Computed values

Within r²SCAN on HSE06 geometries, a substitutional Y impurity at the Al site neighboring a native N interstitial in aluminum nitride (charge 0, spin 1/2, about Cs symmetry, nucleus: Al with 4 N at 1.79 to 1.88 Å, 1.79 Å from the atom with the most spin, mean of 2 alike) is found to have a ²⁷Al quadrupolar coupling constant of 5.21 MHz and a spin density integrated over the atom's Voronoi cell of 0.020 electrons.
A Ga atom (bonded to 5 O at 1.87 to 2.05 Å) in a-InGaO (In:Ga = 1:2) (pristine, quenched model 7) was studied in LAK on r²SCAN geometries (remark: such values missed their lab check; a learned potential made the glass), where its ⁷¹Ga quadrupole coupling constant (C_Q) equals -7.2 MHz.
A H interstitial in quartz-type germania (charge +1, C1 symmetry, local vibrational mode: the highest of 3, mainly a stretch of O-H) was studied in DFT-r2SCAN (remark: rough, as the stretch pulls hard on its neighbours), where its harmonic frequency shift on replacing the defect's hydrogen with deuterium equals -884.7 cm-1, its harmonic isotopic frequency ratio ω_H/ωD (D substituted for the H atom of the defect) equals 1.371 and its ¹⁶O → ¹⁸O isotope shift of the harmonic frequency for an O atom 0.99 Å from the defect H atom equals -11.2 cm-1.
Within HISS + one-dimensional multiphonon theory with HSE06 coupling, a substitutional Hf impurity at the Al site neighboring a H interstitial in sapphire (aluminum oxide) (total magnetic moment 1 μB for q = +1 and 0 μB for q = 0) (remark: one charge is never the lowest (negative U); such values missed their lab check badly, and real capture can be far faster) is found to have a direct multiphonon hole capture cross-section at 300 K, charge state 0 of 2.7e-19 cm².
the reaction WH2Cp2(g) + 10 O2(g) → W(s) + 10 CO2(g) + 6 H2(g) was studied in rev-vdW-DF2 (remark: this method missed its lab check, putting depositions too far uphill), where its ΔE_rxn (electronic) equals -40.85 eV, its ΔG at 200 °C with each gas at 1 bar equals -44.10 eV, its ΔG at 300 °C with each gas at 1 bar equals -44.65 eV and its ΔG at 400 °C with each gas at 1 bar equals -45.23 eV.
Within r²SCAN with semicore states, a Ga atom (bonded to 4 O at 1.81 to 1.90 Å) in a-InGaO (In:Ga = 1:5) (pristine, quenched model 7) (remark: such values missed their lab check; a learned potential made the glass) is found to have a ⁷¹Ga quadrupole coupling constant (C_Q) of 16.5 MHz.
An O atom (bonded to 4 In; 3.02 Å from the defect) at an O vacancy holding one H (charge +1; as H on metal; the missing O was bonded to 2 In and 1 Ga; nearest metals Ga at 1.8 Å, In at 2.2 Å, In at 2.3 Å, In at 3.6 Å and Ga at 3.7 Å) in amorphous multicomponent oxide with In, Ga and Zn cations in a mole ratio of 3:2:1 was studied in DFT-r2SCAN (remark: such values missed their lab check; a learned potential made the glass), where its C_Q(¹⁷O) equals 1.32 MHz and its asymmetry ηQ of the quadrupole coupling tensor equals 0.84.
Within DFT-HSE06, oxygen interstitial close to the amorphous HfO2/amorphous SiO2 interface (on the a-SiO2 side, 4.0 Å from interface 1, bonds: 2 O at charge +2, 3 Hf at charge -2, Fermi level at the valence band maximum of a-HfO2, chemical potential from O2 molecules) (remark: one site in one model; the defect moves or rebonds away from this site; its depth differs with its charge; not checked against measurements) is found to have a formation energy of the -1 charge state of 3.46 eV.
Within harmonic transition-state theory on RPBE//rev-vdW-DF2, the surface reaction H2O(ads) + F(ads) → HF(ads) + OH(ads) on Ru(0001) bearing 11.8 preadsorbed F per nm² (A = 1.02 nm²) is found to have a base-10 logarithm of the per-site forward rate constant in s⁻¹ at 200 °C and unit coverages of 0.9, a base-10 logarithm of the per-site forward rate constant in s⁻¹ at 300 °C and unit coverages of 3.0 and a base-10 logarithm of the per-site forward rate constant in s⁻¹ at 400 °C and unit coverages of 4.5.
gaseous AsMe2(OSiMe3) (name: dimethyl(trimethylsiloxy)arsine) was studied in B2GP-PLYP-D3(BJ)//ωB97X-D3(BJ) (remark: not checked against measurements; the ion is at best metastable), where its adiabatic electron affinity (AEA) with the anion as a loose complex of fragments equals -0.33 eV and its VDE (fragmented anion, loosely held together) equals 1.87 eV.
An H atom (neighbours In at 1.90 Å (which has 5 O), In at 1.96 Å (4 O); nearest O at 2.46 and 2.52 Å) at interstitial H (charge -1; as H on metal; nearest metals In at 1.9 Å, In at 2.0 Å, In at 2.9 Å, In at 3.3 Å and In at 3.4 Å) in In2O3 in the amorphous state was studied in LAK on r²SCAN geometries (remark: such values missed their lab check, which had only other elements; a learned potential made the glass; the structure isn't a minimum in HSE06; usually not the lowest form at this charge), where its C_Q(²H) equals 0.039 MHz and its asymmetry ηQ of the quadrupole coupling tensor equals 0.60.
Within r²SCAN-D4//ωB97X-D3(BJ), the gas-phase dissociation ScEt2(OH) → ScEt2 + OH (remark: not checked against measurements) is found to have a dissociation energy at 0 K of 5.61 eV.
An O atom (bonded to Ru, and to Si of the surface; one of 4 alike) of intact adsorbed RuO4 on adsorbate-free (111) surface of CoSi2 with Si/Co/Si as its top three atomic layers (surface coverage 0.91 nm⁻²) was studied in PBEsol ΔSCF on r²SCAN+rVV10 geometries (remark: its lab check passed, but had no case like this; partly dissociated, with a bond stretched by over 18%; may be in another magnetic state; at best metastable, as a reacted form is lower; a bond of the surface opens), where its O 1s core-level binding energy relative to EF (calibrated against one experimental peak) equals 529.34 eV.
A Ge atom (bonded to 2 Si at 2.38 to 2.40 Å and 2 Ge at 2.42 to 2.45 Å; 3.8 Å from the defect's centre; 2.1 Å into the Si0.5Ge0.5 from the interface) at a Ge vacancy (charge -1; spin moment 1 μB; 4.9 Å into the Si0.5Ge0.5 from the interface) in a stack of fully strained Si0.5Ge0.5 epilayer on (001)-oriented silicon was studied in PBEsol ΔSCF on HSE06 geometries (remark: atoms' shifts narrowly missed their lab check; one small model of the interface; the mean of any spin-split line), where its Ge 2p core-level shift (CLS) from the mean binding energy inside the Si0.5Ge0.5 in the absence of the defect equals -0.26 eV.
the gas-phase dissociative electron attachment e⁻ + CoCp(PMe3) → CoCp⁻ + PMe3 was studied in ωB97M-V//ωB97X-D3(BJ) (remark: not checked against measurements; a structure keeps a stray imaginary mode), where its thermodynamic threshold (T = 0 K) equals 1.21 eV.
A Ga atom (bonded to 4 O; 3.63 Å from the defect) at an O vacancy with one H 2.3 Å away (charge -1; as H on metal; the missing O was bonded to 1 In and 2 Ga; the metals nearest to the vacant site are Ga at 1.5 Å, Zn at 1.6 Å, Zn at 2.3 Å, Ga at 2.5 Å and Ga at 3.0 Å) in InGaZnO4 in the amorphous state was studied in HSE06 on r²SCAN geometries (remark: such values missed their lab check; a learned potential made the glass; metals trap two of the electrons, and in HSE06 such forms are almost never as stable as charge +1), where its ⁷¹Ga quadrupole coupling constant (C_Q) equals 16.9 MHz.
Within r²SCAN on HSE06 geometries, Tc on Ti's site in rutile TiO2 [P42/mnm] (charge +2, spin 1/2, about C2 symmetry, nucleus: Ti with 6 O at 1.87 to 2.04 Å, 3.04 Å from the atom with the most spin, mean of 2 alike) (remark: not checked against measurements) is found to have a ⁴⁷Ti quadrupolar coupling constant of -15.9 MHz.
Within DFT-r2SCAN, an H atom (neighbours In at 1.86 Å (which has 3 O); nearest O at 2.61 and 2.70 Å) at an O vacancy holding two H (charge 0; as two H on metals; the missing O was bonded to 3 In; nearest metals In at 1.8 Å, In at 2.2 Å, In at 2.3 Å, In at 3.1 Å and In at 3.3 Å) in a-InZnO (In:Zn = 5:1) (remark: such values missed their lab check, which had only other elements; a learned potential made the glass; includes a lasting rearrangement of the glass) is found to have a C_Q(²H) of 0.037 MHz and an asymmetry ηQ of the quadrupole coupling tensor of 0.26.
Dissolved Nb in tungsten disilicide [I4/mmm] (rich limits from the elemental reference phases or the onset of spontaneous vacancy formation, neglecting secondary compound phases) was studied in DFT-r2SCAN (remark: this method missed its lab check; may not be converged with the cell's size; this route is in doubt), where its equilibrium activation energy Q for diffusion via W vacancies in the W-rich limit, measured from its lowest-energy site equals 10.32 eV and its equilibrium Ea for W-vacancy-assisted diffusion from the ground-state site, Si-rich equals 9.39 eV.
Within HSE06 on r²SCAN+rVV10 geometries, a vacuum-separated Hf0.5Zr0.5O2 (100) slab containing 6 cation planes and constructed from the antipolar orthorhombic structure (space group Pbca) (Miller indices referred to a 10.0 × 5.2 × 5.1 Å cell, alternating Hf and Zr planes, 3 H2O adsorbed per 27 Å² cell on each surface) (remark: not checked against measurements; some molecules are loosely bound and turn easily; sensitive to the arrangement of H) is found to have an absolute vacuum-level difference between the two surfaces of 0.00 eV.
Within PBEsol on r²SCAN+rVV10 geometries, a shorted capacitor of wurtzite Al0.67Sc0.33N (0001) on Pt(111) and under Au(111) (8 cation planes thick, ordered alloy with zigzag chains of the rarer cation, fcc Pt and fcc Au strained to fit the film, abrupt single-domain model, polarized toward the top interface) (remark: the same calculation in HSE06 missed its lab check) is found to have an EC − EF at the interface that the polarisation points away from of 1.45 eV, an n-type Schottky barrier with polarisation pointing towards the interface of 1.19 eV, a Schottky barrier for holes ΦBp (P away from the contact) of 1.24 eV and a depth of the valence-band maximum below the electrode Fermi level (P toward the interface) of 1.50 eV.
In adatom on θ-TaN(0001) with 1 ML NH at the next N sites (unreacted with the surface) was studied in DFT-PBEsol (remark: the same calculation in r2SCAN+rVV10 missed its lab check; an idealized termination), where its energy released on adsorbing a free atom from vacuum (positive if exothermic) equals 2.01 eV.
Within ωB97M-V/SMD//B3LYP-D4, the wet-etch step in which aqueous H2O2 breaks the V-O bond of the V2O5 cluster model VO(OH)2-OVO(OH)2 while keeping its own O-O bond (1 M etchant, 3 more waters treated explicitly, bond from the metal to the incoming group forms first) (remark: this method missed its lab check; the metal has fewer neighbors than in many solids, so may react far more easily than its film; the metal may hold too few waters; ωB97M-V's barriers on metals are below measured ones; forms with a further bridge, which can be much lower, were left out) is found to have a contribution of the gas-phase electronic energy to Δ‡G at T = 25 °C of -24.9 kJ/mol, a continuum solvation component of the Gibbs free energy barrier at 25 °C of 3.7 kJ/mol, a ΔZPE term of the free-energy barrier ΔG‡ at 25 °C of 9.3 kJ/mol, a finite-temperature enthalpy correction to the Gibbs free energy barrier (without ZPVE) at 25 °C of -1.3 kJ/mol and a −TΔS contribution to ΔG‡ at 25 °C of 55.6 kJ/mol.
Within DFT-HSE06, Bi on Ga's site in zinc-blende GaAs [F-43m] (in its lowest form at each charge) is found to have an ε(+2/+1) − E_VBM at ΔV/V = -1.5% (hydrostatic) of 0.307 eV, an ε(+2/+1) − E_VBM at ΔV/V = +1.5% (hydrostatic) of 0.293 eV, a Fermi level above EV at which the stable charge state changes between +2 and +1, with -2% biaxial strain in the (001) plane of 0.225 eV, a Fermi level above EV at which the stable charge state changes between +2 and +1, with +2% biaxial strain in the (001) plane of 0.148 eV, a thermodynamic transition level ε(+2/+1) relative to the valence band maximum, uniaxial stress along [110] giving -1% strain of 0.241 eV and a thermodynamic transition level ε(+2/+1) relative to the valence band maximum, uniaxial stress along [110] giving +1% strain of 0.261 eV.